## K4H2ClBr (space group P2/m)
DFT-LDA results
remark: doubtful: it includes the strain energy of another functional's geometry
formation energy: -1.15 eV per atom

## CuSnSb2 (space group Cmmm, no. 65)
mBEEF results
formation energy: 0.09 eV per atom

## Ca4NAsTe (space group Cmcm, no. 63)
vdW-DF3-opt2 results
formation energy: -1.37 eV per atom

## CaMgSi2N4 (space group I-4, no. 82)
r2SCAN meta-GGA results
formation energy: -1.33 eV per atom